Simulation summary

At the PBEsol level, SiO2 (space group C2/m) shows an energy of formation of -2.77 eV per atom. Measurements on SiO2 (alpha quartz, P3121) find a formation enthalpy of -910.7 kJ/mol (single crystal, 298.15 K).
At the N12 level, Au1 Ca2 P1 (space group R3m) (remark: without LO-TO splitting) shows a top optical phonon of 262 cm⁻¹.
According to AK13, S1 Te2 Zn3 (space group P3m1) (-0.5% uniaxial deformation along [1-100]) has a hole mass (harmonic mean over directions) of 0.435 m_e.
According to HSE06, Br2 I4 In2 Zr1 (space group C2/m) has a lattice constant a of 13.64 Å, a lattice constant b of 8.164 Å, a lattice constant c of 8.157 Å, a density of 4.501 g/cm³, a mean distance to the nearest neighbour of 2.906 Å and a β of the conventional cell of 126.6 °.
According to PET-OMAD-S (machine-learned potential), Li2LaSi2 (space group P4/mmm) (remark: without LO-TO splitting) has a top optical phonon of 384 cm⁻¹.
According to LDA, Co3 Ni2 Pd1 (space group P2/m) has a net moment of 1.12 μB per atom.
According to MACE-MPA-0 (machine-learned potential), Mg2 Nb1 O3 (space group C2/m) has a bulk modulus of 181 GPa.
At the r2SCAN level, Sc3FeS6 (space group R-3) (spins alternating (0001) planes) shows a net moment of 0.00 μB per atom.